## Ta2Rh3Zn in P-3m1
r2SCAN results
g(EF): 0.58 per eV per atom

## AgGa2Al in R3m
r2SCAN results
reflectivity at 450 nm: 83 %
reflectivity at 550 nm: 84 %
reflectivity at 633 nm: 85 %
reflectivity at 650 nm: 85 %

## tetragonal PuOCl4 in I4/m
r2SCAN+rVV10 results
distance to the convex hull: 191 meV/atom
cohesion energy: 3.65 eV atom⁻¹
theoretical density: 4.36 g/cm³

## tetragonal Ni2PdSi2 in P4/mbm
r2SCAN results
remark: metallic, and in good metals electrons carry most of the heat
Wiedemann–Franz estimate of κe at T = 300 K: 38 W/mK
B/G ratio: 2.76
longitudinal elastic wave velocity (vl): 6.21 km s⁻¹
shear-wave speed cs: 3.07 km s⁻¹
Debye-averaged speed of sound: 3.45 km s⁻¹
Debye temperature (ΘD): 449 K
lower limit of lattice thermal conductivity: 1.3 W/mK

## triclinic C9H20O4S2 in P-1
r2SCAN+rVV10 results
Bader partial charge averaged over C sites: -0.07 e
Bader partial charge averaged over H sites: 0.06 e
Bader partial charge averaged over O sites: -1.39 e
Bader partial charge averaged over S sites: 2.54 e

## La2TaNbN5 in Cmc21
r2SCAN results
interband ε2 at 3 eV: 5.8
interband ε2 at 5 eV: 7.3

## cubic BiCu3Ni4O12 in Im-3
r2SCAN+U results
Cu atomic magnetic moment μ(Cu): 0.11 μB
Ni atomic magnetic moment μ(Ni): 1.15 μB
O atomic magnetic moment μ(O): -0.09 μB

## TiMnFe in Imma
r2SCAN results
interband ε2 at 0.5 eV: 48
interband ε2 at 0.75 eV: 55
interband ε2 at 1 eV: 41
interband ε2 at 1.25 eV: 31
interband ε2 at 1.5 eV: 34
interband ε2 at 2 eV: 30

## orthorhombic LiInTeSe in I212121
r2SCAN+rVV10 results
electron effective mass along a: 0.26 m_0
conduction-band effective mass along b: 0.26 m_0
me* along c: 0.27 m_0

## orthorhombic KLiUSe3 in Cmcm
HSE06 results
computed energy band gap: 2.1 eV

## monoclinic Na2DyTmSe4 in P2/m
HSE06 results
remark: 4f levels left out
computed energy band gap: 2.6 eV

## orthorhombic TiTa6Nb in Amm2
r2SCAN results
single-crystal elastic constant C44: 46.6 GPa
single-crystal elastic constant C55: 60.1 GPa
single-crystal elastic constant C66: 61.1 GPa

## YZr2Pt9 in P4/mmm
r2SCAN results
g(EF): 0.29 per eV per atom

## hexagonal Sm3FeAlS7 in P63
r2SCAN results
mean local plus induced spin moment per Fe atom: 3.89 μB

## tetragonal Sr2Mg3AlSn4 in P-4m2
r2SCAN results
volume-normalised absorption cross-section of a small spherical particle in water over 400–700 nm: 10 μm²/μm³
volume-normalised absorption cross-section of a small spherical particle in water over 700–1350 nm: 7.0 μm²/μm³

## orthorhombic IrPtAl2 in Cmmm
r2SCAN results
N(EF) including spin-orbit coupling: 0.22 per eV per atom
cohesion energy calculated with SO coupling: 5.66 eV atom⁻¹